r2SCAN+U predicts that the (010) facet of double perovskite MoMnSr<sub>2</sub>O<sub>6</sub> [No. 14] (top layer O, then O) has a position of filled surface states above the valence band edge of 0.34 eV and an isotropic part of the surface stress tensor (positive for tension) of 0.5 N/m.
DFT-r2SCAN predicts that Hf<sub>3</sub>CN<sub>2</sub> [No. 71] has a heat of formation of -1.7 eV per atom.
r2SCAN+rVV10 predicts that VS2 [P63/mmc] has a net magnetisation M of the isolated layer of 1 μB per formula unit, a monolayer thickness excluding van der Waals radii of 2.96 Å, a strain ε of the layer when freed from the bulk of 0.0 %, a stacking period per layer in the parent crystal of 6.04 Å and a shortest interlayer contact of 3.58 Å.
r2SCAN+rVV10 with HSE06 band edges gives fluorine incorporated on the sulfur sublattice in InRb<sub>6</sub>P<sub>3</sub>S<sub>14</sub> [No. 15] (site 8f at 0.07 0.05 0.35) a ZPL energy for hole capture by the -1 charge state of 1.78 eV, a relaxation energy for hole capture in charge state -1 of 1.15 eV, a free-to-bound emission peak (radiative hole capture, initial q = -1) of 0.63 eV and an emission FWHM at 300 K for hole capture in charge state -1 of 0.59 eV.